With PBE0-D3(BJ)/SMD//B3LYP-D4, we obtain for the cleavage of the Ge–Ge bond in the Ge cluster model Ge(GeH3)(OH)F-GeH3 by aqueous OH⁻ (3 additional explicit H₂O, etchant at 1 mol L⁻¹, associative reaction path) (remark: this method missed its lab check) a Gibbs energy of the product complex relative to the separated reactants (25 °C) of -6.7 kJ/mol.
With r2SCAN-D4/SMD//B3LYP-D4, we obtain for H3PO4-mediated In–N bond scission in the InN model cluster InCl2(H2O)-NHIn(OH)2(H2O) in water (explicit solvation by 3 further H2O, 1 mol dm⁻³ etchant, mechanism in which the metal first coordinates the new ligand) (remark: this method missed its lab check; includes the metal's uptake of water; the metal may hold too few waters; forms with a further bridge, which can be much lower, were left out) a Gibbs energy of the product complex relative to the separated reactants (25 °C) of -105.3 kJ/mol.
Calculations on Si–N bond scission in SiF3-NHSi(CH3)3, a molecular model of SiCN, via acidic hydrolysis with H3O⁺ in water (3 additional explicit H₂O, etchant at 1 mol L⁻¹, associative reaction path) with ωB97M-V/C-PCM//B3LYP-D4 (remark: this method missed its lab check; probably too high, as the hydronium must stay beside the bond) yield a Gibbs energy of the product complex relative to the separated reactants (25 °C) of -34.4 kJ/mol.
Calculations on the aqueous cleavage of the Si-N bond of Si(OSiH3)2(NH2)-NHSiH3 (a cluster model of silicon oxynitride) by two HF (3 further explicit waters, etchant at 1 mol/L, its parts already together, associative path) with ωB97M-V/SMD//B3LYP-D4 (remark: this method missed its lab check) yield a Gibbs energy of the product complex relative to the separated reactants (25 °C) of -58.3 kJ/mol.
Calculations on the aqueous SiF3-OSi(OH)3 + HF2⁻ reaction (Si–O cleavage, SiO2 cluster model) (2 additional explicit H₂O, etchant at 1 mol L⁻¹, associative reaction path) with r2SCAN-D4/SMD//B3LYP-D4 (remark: this method missed its lab check) yield a Gibbs energy of the product complex relative to the separated reactants (25 °C) of -52.1 kJ/mol.
With PBE0-D3(BJ)/SMD//B3LYP-D4, we obtain for the aqueous GaCl2(H2O)-NHGa(OH)2(H2O) + HF2⁻ reaction (Ga–N cleavage, GaN cluster model) (explicit solvation by 3 further H2O, 1 mol dm⁻³ etchant, mechanism in which the metal first coordinates the new ligand) (remark: this method missed its lab check; includes the metal's uptake of water; the metal may hold too few waters; forms with a further bridge, which can be much lower, were left out) a Gibbs energy of the product complex relative to the separated reactants (25 °C) of -27.5 kJ/mol.
Calculations on the aqueous cleavage of the Al-N bond of Al(OH)2(H2O)-NHAl(OH)2(H2O) (a cluster model of AlN) by HF2⁻ (3 further explicit waters, etchant at 1 mol/L, a path on which the metal first binds the new group) with LC-ωPBE-D3(BJ)/SMD//B3LYP-D4 (remark: this method missed its lab check; includes the metal's uptake of water; the metal may hold too few waters; forms with a further bridge, which can be much lower, were left out) yield a Gibbs energy of the product complex relative to the separated reactants (25 °C) of -104.6 kJ/mol.
Calculations on the Ge-O bond-breaking step for Ge (cluster model GeH2(GeH3)-OH) reacting with HF in water (3 additional explicit H₂O, etchant at 1 mol L⁻¹, associative reaction path) with LC-ωPBE-D3(BJ)/SMD//B3LYP-D4 (remark: this method missed its lab check) yield a Gibbs energy of the product complex relative to the separated reactants (25 °C) of 15.8 kJ/mol.
Calculations on Si(OH)F2-CH2SiH3 (SiC or SiCO model cluster), Si-C bond cleavage by two HF in water (3 extra explicit H2O, [preassociated etchant] = 1 M, associative mechanism) with DLPNO-CCSD(T)/CBS//B3LYP-D4 plus ωB97M-V/SMD solvation (remark: this method missed its lab check) yield a Gibbs energy of the product complex relative to the separated reactants (25 °C) of -89.3 kJ/mol.
With PBE0-D3(BJ)/SMD//B3LYP-D4, we obtain for Ga–As bond scission in Ga(OH)2(H2O)-AsH2, a molecular model of GaAs, via acidic hydrolysis with H3O⁺ in water (1 extra explicit H2O, 1 M etchant, hydrolysis) (remark: this method missed its lab check; includes the metal's uptake of water; the metal may hold too few waters; with so few waters the separated reactants lie too high, so the etchant seems too reactive) a Gibbs energy of the product complex relative to the separated reactants (25 °C) of 4.3 kJ/mol.
Calculations on hydrolytic Ge–O scission in aqueous acid (H3O⁺) of the Ge(OH)3-OSiH3 cluster representing the oxide of SiGe (4 additional explicit H₂O, etchant at 1 mol L⁻¹, associative reaction path) with ωB97M-V/SMD//B3LYP-D4 (remark: this method missed its lab check; probably too high, as the hydronium must stay beside the bond) yield a Gibbs energy of the product complex relative to the separated reactants (25 °C) of 35.7 kJ/mol.
With ωB97M-V/C-PCM//B3LYP-D4, we obtain for the Si-N bond-breaking reaction in wet etching of silicon nitride by aqueous F⁻ (cluster model Si(NH2)3-NH2) (+1 explicit H2O, [etchant] = 1 M, associative route) (remark: this method missed its lab check; with so few waters the separated reactants lie too high, so the etchant seems too reactive) a Gibbs energy of the product complex relative to the separated reactants (25 °C) of -20.4 kJ/mol.
Calculations on the aqueous oxidation of the Ge-Si bond of Ge(OH)3-SiH3 (a cluster model of SiGe) by H2O2 with HF (3 further explicit waters, etchant at 1 mol/L, its parts already together, multistep oxidation) with ωB97M-V/C-PCM//B3LYP-D4 (remark: this method missed its lab check) yield a Gibbs energy of the product complex relative to the separated reactants (25 °C) of -436.1 kJ/mol.
Calculations on Si–O bond scission in SiF3-OSiH3, a molecular model of SiO2, via acidic hydrolysis with H3O⁺ in water (4 additional explicit H₂O, etchant at 1 mol L⁻¹, associative reaction path) with LC-ωPBE-D3(BJ)/SMD//B3LYP-D4 (remark: this method missed its lab check; probably too high, as the hydronium must stay beside the bond) yield a Gibbs energy of the product complex relative to the separated reactants (25 °C) of 47.1 kJ/mol.
With ωB97M-V/C-PCM//B3LYP-D4, we obtain for the B(OH)2-OSi(OH)3 + H3PO4 reaction in water (B–O cleavage, borosilicate glass cluster model) (4 additional explicit H₂O, etchant at 1 mol L⁻¹, associative reaction path) (remark: this method missed its lab check) a Gibbs energy of the product complex relative to the separated reactants (25 °C) of 36.0 kJ/mol.
Calculations on the aqueous cleavage of the Si-O bond of Si(OH)3-OAs(OH)2 (a cluster model of arsenic-doped oxide) by HF with H3PO4 (3 further explicit waters, etchant at 1 mol/L, its parts already together, associative path) with ωB97M-V/C-PCM//B3LYP-D4 (remark: this method missed its lab check) yield a Gibbs energy of the product complex relative to the separated reactants (25 °C) of -5.5 kJ/mol.
With r2SCAN-D4/SMD//B3LYP-D4, we obtain for the aqueous cleavage of the Si-Si bond of SiF-Si across the dimer of a nine-atom cage cut from Si(100) and capped with H (a cluster model of silicon) by water (3 further explicit waters, in pure water, associative path) (remark: this method missed its lab check) a Gibbs energy of the product complex relative to the separated reactants (25 °C) of -76.9 kJ/mol.